First-principles data

Calculations on Mn2FeIr (P3_121) with DFT (r2SCAN) yield a magnetic moment of 0.00 μB/atom.

With DFT (r2SCAN), we obtain for Mg4SnB2 (I4/mmm) a magnetic moment of 0.00 μB/atom.

With DFT (r2SCAN), we obtain for BaTi2PdAs4 (P-1) a magnetic moment of 0.00 μB/atom.

Calculations on Sc2GeS5 (P2_1/c) with r2SCAN+rVV10 yield a magnetic moment of 0.00 μB/atom.

Calculations on NaFe4In5Mo6O32 (P1) with r2SCAN+U yield a magnetic moment of 0.00 μB/atom.

Calculations on MgBeS2 (Pna2_1) with r2SCAN+rVV10 yield a magnetic moment of 0.00 μB/atom.

Calculations on TiMo2N4 (Pnnm) with DFT (r2SCAN) yield a magnetic moment of 0.00 μB/atom.

Calculations on Li3PdTe2 (Immm) with DFT (r2SCAN) yield a magnetic moment of 0.00 μB/atom.